{"formula": "TiWCoCu", "sg": "Pm", "xc": "DFT (PBEsol)", "mean interatomic distance between copper and its 9 nearest neighbouring atoms [Å]": 2.554}